DFT results

1. bixbyite In2O3 in Ia-3, interstitial Fe, charge +3, 5 unpaired electrons: PBEsol distance from Fe to O (the 3 nearest O) 1.94 Å, distance from Fe to O (the 4th to 6th nearest O) 2.35 Å, distance from Fe to In (the nearest In) 2.63 Å
2. β-Ga2O3, Fe-on-Ga substitution (Fe_Ga), uncharged, at the octahedral gallium position, 5 unpaired e⁻: HSE06 distance from Fe to O (the 2 nearest O) 1.95 Å, stretching force constant between Fe and O (the 2 nearest O) 6.3 eV/Å², distance from Fe to O (the 3rd nearest O) 1.96 Å, stretching force constant between Fe and O (the 3rd nearest O) 5.6 eV/Å², distance from Fe to O (the 4th nearest O) 2.06 Å, stretching force constant between Fe and O (the 4th nearest O) 3.0 eV/Å²
3. corundum (Al2O3), Fe-on-Al substitution (Fe_Al), charge state +2, 3 unpaired electrons: HSE06 distance from Fe to O (the 3 nearest O) 1.81 Å, stretching force constant between Fe and O (the 3 nearest O) 10.6 eV/Å², distance from Fe to O (the 4th to 6th nearest O) 1.91 Å, stretching force constant between Fe and O (the 4th to 6th nearest O) 5.8 eV/Å²
4. rock-salt MgO, Fe-on-Mg substitution (Fe_Mg), charge state +1, 5 unpaired electrons: r2SCAN distance from Fe to O (the 6 nearest O) 2.05 Å, stretching force constant between Fe and O (the 6 nearest O) 2.6 eV/Å²
5. baddeleyite-type HfO2, Fe at an interstitial site (Fe_i), charge state +3, 3 unpaired electrons: HSE06 distance from Fe to O (the 2 nearest O) 1.81 Å, stretching force constant between Fe and O (the 2 nearest O) 13.5 eV/Å², distance from Fe to O (the 3rd to 4th nearest O) 1.85 Å, stretching force constant between Fe and O (the 3rd to 4th nearest O) 12.7 eV/Å², distance from Fe to Hf (the 2 nearest Hf) 2.57 Å, stretching force constant between Fe and Hf (the 2 nearest Hf) 9.2 eV/Å²